O-enriched TiN(001)/monoclinic HfO₂(010)/TiN(001) heterostructure (O excess of 3.7 nm⁻²), Ti atom (bonded to 6 N at 1.87 to 2.42 Å and 1 O at 2.10 Å; bonded to the added N; 0.3 Å outside the electrode's outer plane) at interstitial N (1.7 Å into the monoclinic HfO2(010) from the electrode's outer plane) in a stack | LAK ΔSCF on r2SCAN geometries (remark: atoms' shifts narrowly missed their lab check; one small model of the interface; includes a wider rearrangement of the stack) | core-level Ti 2p binding-energy shift (relative to the same atom without the defect) 0.12 eV